{"compound": "amorphous InGaZnO4 with a surface OH density of 6.9 nm⁻²", "system": "band of the O-H stretch of hydrogen-bonded OH bonded to Ga and In (the lower in wavenumber of 2 such; one mode per cell) at the reacting site after the step O-H* + WF6 → O-WF5* + HF, supercell cross-section 1.2 nm²", "method": "r2SCAN+rVV10", "remark": "such values missed their lab check in r2SCAN+rVV10; one small patch, and a learned potential made the glass; the product may have lower forms", "band position (harmonic approximation) [cm-1]": 3261, "harmonic frequency of the deuterated isotopologue (D replacing H) [cm-1]": 2380}